Calculated properties

Pt2Pa3P3 in R3m was studied in r²SCAN, where its volume equals 20 A^3/atom.

MnCaAsH in P4/nmm was studied in r²SCAN, where its volume equals 17 A^3/atom.

Ga2GeTe in I-42d was studied in r²SCAN, where its volume equals 27 A^3/atom.

Within r²SCAN, Na4Mg5Se5Cl4 in Pmmn is found to have a volume of 21 A^3/atom.